Simulation summary

harmonic transition-state theory on RPBE//rev-vdW-DF2 gives the reaction CH3CH2CH3* → CH3CH2CH2* + H* on Si-terminated ZrSi2(021) (axes c < a < b) (remark: the barrier may be too low, as DFT didn't follow the whole path) a log10 of the reverse rate coefficient in s⁻¹ per surface site at 300 °C, for unit coverages of the reacting species of -4.2 and a log10 of the reactive uptake coefficient per gas-surface collision at T = 300 °C of -18.0.
CCSD(T)//ωB97X-D3(BJ) gives TaF4(OH) → TaF4 + OH (gas phase) (remark: not checked against measurements) a BDE at 0 K of 5.02 eV.
r2SCAN molecular dynamics predicts that one impact of a neutral 25 eV Ar atom on monolayer of WS2 (incident along the normal, aimed at a point 0.1 Å from the highest W atom, on a line that passes 1.77 Å from S at the top and 1.80 Å from S at the top, slab at 0 K, depths below the host's highest atom, negative above it) (remark: one trajectory, not a mean) has a projectile–nearest-atom separation at 48.3 fs of 2.12 Å, a projectile–nearest-atom separation at 63.7 fs of 2.90 Å, a projectile–nearest-atom separation at 76.7 fs of 2.97 Å, a projectile–nearest-atom separation at 88.8 fs of 3.06 Å, a projectile–nearest-atom separation at 100.4 fs of 3.31 Å and a projectile–nearest-atom separation at 111.8 fs of 3.80 Å.
PBEsol on rescaled r2SCAN geometries gives fluorine trapped by the silicon vacancy in orthorhombic iridium monosilicide (Pnma) (F next to 4 Ir, including the vacancy's formation, F taken from HF with release of H2, removed Si referred to the pure element) (remark: not checked against measurements) a solution energy E_sol excluding zero-point energy of 5.00 eV and a solution energy including r2SCAN zero-point energy of 4.93 eV.
DD-PBE0 on HSE06 geometries predicts that a Ge atom occupying a La lattice site (GeLa) in hexagonal lanthanum sesquioxide (P-3m1) (charge -2, spin 1/2, about C1 symmetry, nucleus: Ge with 2 O at 1.94 to 1.98 Å and 1 La at 3.25 Å, part of the defect and with the most spin) (remark: this charge is never the stable one; the isotropic part lacks core polarization) has a ⁷³Ge Fermi contact hyperfine interaction of 46.7 MHz and a ⁷³Ge anisotropic hf coupling A_aniso (A∥ = A_iso + 2A_aniso) of -26.2 MHz.
r2SCAN predicts that a Si dangling bond (backed by two Si and one Ge, a centre of the Pb family) with P in place of the Si near the interface of SiO2 on fully strained Si0.5Ge0.5(001) (a∥ = a_Si) (0.9 Å into the Si0.5Ge0.5 from interface 1) (remark: one site in one model; not checked against measurements) has a passivation reaction energy (negative if exothermic) exchanging atoms with black P and Si (Fermi level at mid-gap of Si0.5Ge0.5) of -1.41 eV.
rev-vdW-DF2 predicts that the reaction AlH3(N(CH3)3)* → AlH2(N(CH3)3)* + H* on Al-terminated Al3Ta(110) precovered with 7.2 Cl per nm² (1.4 nm² cell) (remark: this method missed its lab check on clean surfaces' barriers; the layer has a lower arrangement that the search missed; the surface itself rearranges; may include a further rebuilding of the surface) has an ETS relative to the gas-phase reactant of -1.51 eV.
TASK on r2SCAN+rVV10 geometries gives P-3m1 HfS2 doped with 1.7×10^21 cm^-3 Nb on Hf sites (11.1% substitution) (bulk layered crystal, periodic array of neutral dopants, at the undoped r2SCAN+rVV10 lattice, no spin-orbit coupling) (remark: not checked against measurements; its carriers are neither clearly free nor bound; the conduction band edge is ill-defined) a doping-induced shift of the lowest majority-spin CBM sublevel of -0.855 eV, a spectral weight of the lowest level arising from conduction-band-edge splitting in the majority-spin channel of 41 %, an energy shift upon doping of the second-lowest majority-spin level of the split conduction band minimum of -0.281 eV, a spectral weight of the second-lowest level into which the conduction band edge splits, majority spin of 8 %, a majority-spin doping-induced shift of the third-lowest split conduction band edge level of 0.306 eV and a spectral weight of the third-lowest level into which the conduction band edge splits, majority spin of 48 %.
ωB97M-V/SMD//B3LYP-D4 predicts that the second intermediate in the aqueous cleavage of the Si-O bond of Si(CF3)(OH)2-OSiH3 (a cluster model of a low-k film or a silane's monolayer) by HF with H3O⁺ (3 further explicit waters, etchant at 1 mol/L, its parts already together, associative path; at this point: adduct) has a Wiberg bond order between the central Si and the leaving O of 0.41, a central Si atomic charge (IAO) of 1.78 e, an IAO partial charge of the leaving oxygen atom of -0.86 e and a Si-F WBO (newly formed bond) of 0.52.
PBEsol (partly with r2SCAN force constants) + T-matrix and Boltzmann transport gives a Bi substitutional (BiC) in cubic carbon (Fd-3m) (neutral, 1 unpaired electron, 1e20 defects/cm³) (remark: the same calculation in r2SCAN missed its lab check; leaves out scattering by the defect's spin or reorientation; from a small supercell, whose images affect the defect strongly) a mean phonon-defect scattering rate τ⁻¹ at a frequency of 4 THz of 1900 ns⁻¹, a mean phonon-defect scattering rate τ⁻¹ at a frequency of 6 THz of 54 ns⁻¹, a mean phonon-defect scattering rate τ⁻¹ at a frequency of 8 THz of 46 ns⁻¹, a mean phonon-defect scattering rate τ⁻¹ at a frequency of 12 THz of 78 ns⁻¹, a mean phonon-defect scattering rate τ⁻¹ at a frequency of 16 THz of 130 ns⁻¹ and a mean phonon-defect scattering rate τ⁻¹ at a frequency of 24 THz of 130 ns⁻¹.
LAK + Landauer transport gives N at the Σ3 (111)[1-10] symmetric tilt grain boundary (coherent twin) in fcc Ir (interstitial, 1.3 solute atoms per nm²) (remark: the same calculation in r2SCAN missed its lab check on pure metals' clean boundaries; may not be converged) an impurity-induced excess boundary resistance (resistance × area) of 0.0817 fΩ m², a resistance–area product (RA) of 0.181 fΩ m², a 1 − T̄ (T̄ = mean electron transmission probability) of 25.2 % and an areal Landauer conductance of 1.391 ×10¹⁵ S/m².
r2SCAN molecular dynamics predicts that one impact of a neutral 75 eV Ar atom on fluorinated monoclinic HfO2(-111), with 18.3 F per nm² (incident along the normal, on a line that passes 1.14 Å from F 1.0 Å above the top and 1.30 Å from Hf 0.5 Å below the top, slab at 0 K, depths below the host's highest atom, negative above it) (remark: one trajectory, not a mean) has a substrate kinetic energy Ek at 0.7 fs of 0.00 eV, a substrate kinetic energy Ek at 4.1 fs of 0.00 eV, a substrate kinetic energy Ek at 7.5 fs of 0.01 eV, a substrate kinetic energy Ek at 11 fs of 0.60 eV, a substrate kinetic energy Ek at 14.7 fs of 5.95 eV and a substrate kinetic energy Ek at 18.8 fs of 12.09 eV.
r2SCAN ΔSCF on HSE06 geometries predicts that a Ge atom (bonded to 2 Si at 2.41 to 2.53 Å and 1 Ge at 2.45 Å; 2.1 Å from the defect's centre; 6.3 Å into the Si0.5Ge0.5 from the interface) at a Ge vacancy (charge 0; 7.8 Å into the Si0.5Ge0.5 from the interface) in a stack of epi-Si0.5Ge0.5 on (001) Si with no strain relaxation (remark: atoms' shifts narrowly missed their lab check; one small model of the interface) has a Ge 2p BE shift (reference: mean line position inside defect-free Si0.5Ge0.5) of -0.24 eV.
HSE06 on r2SCAN+rVV10 geometries gives an isolated slab with 8 metal-atom layers built from bulk ferroelectric Pca21 Hf0.5Zr0.5O2 in the (001) orientation (polar axis c, Hf and Zr in alternate planes, with 1 × (OH⁻ added on the positive face and H⁺ added on the negative face) per 26 Å² cell) (remark: not checked against measurements; rough, as the bare film leaves this phase) an energy of reaction of the pristine film with H2O, per charge pair formed on its faces (negative if exothermic) of -0.175 eV.
harmonic transition-state theory on optB88-vdW//rev-vdW-DF2 gives the reaction AlH3(N(CH3)3)* → AlH2(N(CH3)3)* + H* on Mo(110) precovered with 10.7 F per nm² (1.12 nm² cell) (remark: the same calculation in rev-vdW-DF2 missed its lab check on clean surfaces' barriers; the layer rearranges into a higher form than its reference, and a lower one may exist; an adsorbed state may be short-lived; it may split as it lands; the layer has a lower arrangement that the search missed; may be too fast, as any rise to the separated fragments isn't counted) a log₁₀ of the forward rate constant kf (s⁻¹) at 200 °C of 12.1, a log₁₀ of the forward rate constant kf (s⁻¹) at 300 °C of 12.3 and a log₁₀ of the forward rate constant kf (s⁻¹) at 400 °C of 12.4.
r2SCAN+rVV10 predicts that an IrAl(001)/PbZr0.5Ti0.5O3(001)/IrAl(001) capacitor (P4mm film, Ir-terminated electrodes) under short-circuit boundary conditions (17 cation planes thick, ending in PbO, ordered alloy, CsCl-type IrAl strained to fit the film, abrupt single-domain model, at the interface that the polarization points toward) (remark: not checked against measurements; the electrode is strained by up to 5.7%) has a density of atomic contacts across the interface between film-side Pb and electrode-side Ir of 6.3 per nm², a minimum distance between Pb in the film and Ir in the electrode of 2.63 Å and a mean separation of film Pb and electrode Ir atoms in contact across the interface of 2.63 Å.
r2SCAN gives chlorine trapped by the nitrogen vacancy in hexagonal vanadium(III) nitride (P-6m2) (Cl next to 6 V and 8 N) a Bader charge on Cl of -0.90 e and a Bader atomic volume of chlorine of 12.3 Å3.
rev-vdW-DF2 gives the band of the Al-O stretch of OH bonded to Al (mixed with the motion of the slab's own bonds; the higher in wavenumber of 2 such; one mode per cell) at the reacting site before the step O-H* + HfCl4 → O-HfCl3* + HCl on amorphous Al2O3 surface model (OH coverage = 7.2 nm⁻²) (1.1 nm² cell) (remark: one small patch, and a learned potential made the glass; other bonds also changed, which the equation doesn't show) an average length of the stretching bonds of 1.730 Å.
ωB97M-V//ωB97X-D3(BJ) (ωB97X-V for some structures) predicts that the gas-phase ligand-exchange reaction Mo(CH3)F5 + Al(CH3)3 → Mo(CH3)2F4 + Al(CH3)2F has a κ_Eckart (highest TS, 100 °C) of 1, a κ_Eckart (highest TS, 200 °C) of 1, a κ_Eckart (highest TS, 300 °C) of 1 and a κ_Eckart (highest TS, 400 °C) of 1.
r2SCAN gives a Na–Au defect pair (Na(i)–Au(Si)) in elemental silicon (in its lowest form at each charge) (remark: the spin is unsure) a min eig(Pij), elastic dipole tensor, q = +1, EF − E_VBM = 0 (positive for expansion) of 3.8 eV, a median eigenvalue of Pij for q = +1 and EF = Ev (positive = lattice expansion) of 10.4 eV and a largest elastic dipole eigenvalue at charge +1, Fermi energy at the valence-band maximum (positive if the lattice expands) of 16.8 eV.
r2SCAN+rVV10//rev-vdW-DF2 gives the reaction Al(CH3CH(CH2)CH3)(iPr-amd)* → Al(iPr-amd)* + CH3CH(CH2)CH3* on Al/Cu-terminated θ-CuAl2(101) (iPr-amd: N,N'-diisopropylacetamidinate) (remark: this method puts whole depositions too far uphill) an energy change of the surface reaction, each species adsorbed on its own of 0.41 eV.
HSE06 gives interstitial O near the interface of Hf0.5Zr0.5O2/SiO2 on Si(001) (1.5 Å into the amorphous SiO2 from interface 3, the second interface of SiO2 with Hf0.5Zr0.5O2, bonded to 1 O + 1 Si at charge 0, bonded to 2 Si at charge -2, Fermi level at the VBM of Si, against O2 molecules) (remark: one site in one model; not checked against measurements) a formation energy, charge state 0 of 1.01 eV.
HSE06 on r2SCAN geometries predicts that an O atom (bonded to 1 Ga and 2 Zn; 3.04 Å from the defect) at an O vacancy (charge 0; the missing O was bonded to 1 In and 2 Ga; nearest metals In at 1.2 Å, Ga at 1.6 Å, Ga at 3.2 Å, Ga at 3.3 Å and Ga at 3.4 Å) in amorphous In-Ga-Zn oxide (In:Ga:Zn = 1:4:1) (remark: such values missed their lab check; a learned potential made the glass; includes a lasting rearrangement of the glass) has a C_Q (e²qQ/h) of ¹⁷O of 6.25 MHz.
r2SCAN gives an In atom (bonded to 6 O; 3.95 Å from the defect) at an O vacancy (charge +2; the missing O was bonded to 3 In; nearest metals In at 2.2 Å, In at 2.3 Å, In at 2.4 Å, In at 3.1 Å and In at 3.2 Å) in In2O3 (amorphous) (remark: not checked against measurements; a learned potential made the glass; without the cell's charged background, about 0.2 eV higher per unit of positive charge; with the core hole its sign may differ) an In 1s BE shift (initial state only) vs. mean In BE of the defect-free film of 0.13 eV and an In 1s binding energy shift without final-state effects, relative to the same atom in the absence of the defect of 0.02 eV.